DFT results

formula & space group & system & theory & remark & highest zone-center phonon frequency [cm⁻¹] \\
\hline
tetragonal Si$_3$Sn & P$\bar{4}$m2, No. 115 & ε$_{biax}$ = +0.8% in the (001) plane & GFN1-xTB (tight binding) & without LO-TO splitting & 449 \\